First-principles data

(101) surface of α-cristobalite SiO₂ with 4.9 Q³ silanols/nm², band of the Hf-C stretch of CH bonded to two C and Hf (mixed with the skeletal bend at CH bonded to two C and Hf; 2 modes per cell) at the reacting site after the step O-H* + HfCp2Me2 → O-Hf(C5H5)2Me* + CH4, lateral cell size 1.6 nm² / r2SCAN+rVV10 (remark: the product may have lower forms; less sure, as it couples to atoms that were held) / share of the named motion in the band: 57 %
(0001) surface of β-Si₃N₄ bearing 6.0 NH₂ and 6.0 NH per square nanometer, band of the rock of NH2 bonded to Si (the 3rd highest in wavenumber of 3 such; one mode per cell) at the reacting site after the step N-H* + Hf(NMe2)4 → N-Hf(NMe2)3* + HNMe2, lateral cell size 1.5 nm² / r2SCAN+rVV10 (remark: the product may have lower forms) / share of the named motion in the band: 61 %
bare Ru(0001), band of the wag of CH2 bonded to C and three Ru (one mode per cell) at the reacting site before the step Et* → CH2=CH2* + H* (earlier: Et is adsorbed alone), 1.0 nm² cell / r2SCAN+rVV10 / share of the named motion in the band: 71 %